Simulation summary

Calculations on the aqueous cleavage of the Si-H bond of SiH-H on an edge of a ten-atom cage cut from silicon and capped with H, as on a (100) face (a cluster model of silicon) by OH⁻ with N(CH3)4⁺ (3 further explicit waters, etchant at 1 mol/L, its parts already together, associative path) with r²SCAN-D4/SMD//B3LYP-D4 (remark: this method missed its lab check; in ωB97M-V/SMD it lies below a neighboring minimum, so is no barrier from that side) yield a free energy of the H-transfer transition state TS3 relative to the isolated reactants at 25 °C of 31.6 kJ mol⁻¹. With ωB97M-V/SMD//B3LYP-D4, we obtain for the wet-etch hydrolysis of the Si-N bond in the nitride cluster model Si(NHSiH3)2F-NHSiH3 of silicon nitride by water with acetic acid help (3 further explicit waters, etchant at 1 mol/L, associative path) (remark: this method missed its lab check; in ωB97M-V/SMD it lies below a neighboring minimum, so is no barrier from that side) a free energy of the H-transfer transition state TS3 relative to the isolated reactants at 25 °C of 23.0 kJ mol⁻¹. With ωB97M-V/SMD//B3LYP-D4, we obtain for Si-N cleavage by F⁻(aq) + NH4⁺(aq) in Si(OH)F2-NHSiH3 (SiN cluster model) (3 further explicit waters, etchant at 1 mol/L, its parts already together, associative path) (remark: this method missed its lab check; in ωB97M-V/SMD it lies below a neighboring minimum, so is no barrier from that side) a free energy of the H-transfer transition state TS3 relative to the isolated reactants at 25 °C of 10.3 kJ mol⁻¹. With ωB97M-V/C-PCM//B3LYP-D4, we obtain for the cleavage of the Ge–O bond by aqueous HF2⁻ in the Ge(OH)3-OGe(OH)3 cluster model of GeO2 (6 further explicit waters, etchant at 1 mol/L, associative path) (remark: this method missed its lab check; in ωB97M-V/SMD it lies below a neighboring minimum, so is no barrier from that side; the vibrations don't confirm a saddle) a relative Gibbs energy of TS3 (Ge-O scission, 25 °C, separated reactants = 0) of 4.7 kJ mol⁻¹. Calculations on the reaction GeH3-H + OH⁻ in water with N(CH3)4⁺, breaking the Ge-H bond (3 further explicit waters, etchant at 1 mol/L, its parts already together, associative path) with ωB97M-V/C-PCM//B3LYP-D4 (remark: this method missed its lab check; a structure keeps a stray imaginary mode) yield a free energy of the H-transfer transition state TS3 relative to the isolated reactants at 25 °C of 100.1 kJ mol⁻¹. Calculations on the aqueous cleavage of the Si-N bond of Si(NHSiH3)2(NH2)-NHSiH3 (a cluster model of silicon nitride) by H2F3⁻ (3 further explicit waters, etchant at 1 mol/L, associative path) with ωB97M-V/C-PCM//B3LYP-D4 (remark: this method missed its lab check) yield a relative Gibbs energy of TS3 (Si-N scission, 25 °C, separated reactants = 0) of 14.1 kJ mol⁻¹ and a Gibbs energy ΔG of the post-reactive complex relative to the reactants at infinite separation (25 °C) of -56.9 kJ mol⁻¹. Calculations on the Si–N bond-breaking reaction between OH⁻ and a cluster mimicking silicon nitride (Si(NH2)2(OH)-NHSiH3) under aqueous conditions (4 further explicit waters, etchant at 1 mol/L, associative path) with PBE0-D3(BJ)/SMD//B3LYP-D4 (remark: this method missed its lab check; in ωB97M-V/SMD it lies below a neighboring minimum, so is no barrier from that side) yield a free energy of the H-transfer transition state TS3 relative to the isolated reactants at 25 °C of 38.0 kJ mol⁻¹, a ΔG_TS4 relative to the sum of the isolated reactants (H transfer, T = 25 °C) of 36.6 kJ mol⁻¹ and a G(TS5) − G(separated reactants) for H transfer at 25 °C of 26.3 kJ mol⁻¹. With r²SCAN-D4/SMD//B3LYP-D4, we obtain for Si–O bond cleavage in SiH2(GeH3)-OH (a cluster model of SiGe) by HF in aqueous solution (3 further explicit waters, etchant at 1 mol/L, associative path) (remark: this method missed its lab check; no saddle was found, so a constrained structure stands in for it) a relative Gibbs energy of TS3 (Si-O scission, 25 °C, separated reactants = 0) of 22.0 kJ mol⁻¹. With ωB97M-V/C-PCM//B3LYP-D4, we obtain for the cleavage of the In–O bond by aqueous HF2⁻ in the InF2(H2O)-OIn(OH)2(H2O) cluster model of In2O3 (3 further explicit waters, etchant at 1 mol/L, a path on which the metal first binds the new group) (remark: this method missed its lab check; in ωB97M-V/SMD it lies below a neighboring minimum, so is no barrier from that side; includes the metal's uptake of water; the metal may hold too few waters; forms with a further bridge, which can be much lower, were left out) a ΔG(TS3, 2 H transfers) vs. separated reactants at 25 °C of -98.1 kJ mol⁻¹.